DFT results

## RbFeO2 (rubidium ferrite) in Ima2, #46
r²SCAN+U results
heat of formation: -1.8 eV/atom